Computed values

At the r²SCAN + T-matrix and Boltzmann transport level, Mn on Zn's site in ZnInGaO4 (R3m) (ordered model, charge +1, 4 unpaired electrons, no free-carrier scattering, 1e20 defects/cm³) (remark: this method missed its lab check on dopants that give free carriers; the defect's scattering is probably a little low; leaves out scattering by the defect's spin or reorientation; the real, disordered material conducts heat much less well) shows a mean phonon-defect scattering rate (0.5 THz) of 0.012 ns⁻¹, a mean phonon-defect scattering rate (1 THz) of 0.20 ns⁻¹, a mean phonon-defect scattering rate (1.5 THz) of 1.3 ns⁻¹, a mean phonon-defect scattering rate (2 THz) of 3.5 ns⁻¹, a mean phonon-defect scattering rate (3 THz) of 45 ns⁻¹ and a mean phonon-defect scattering rate (4 THz) of 29 ns⁻¹.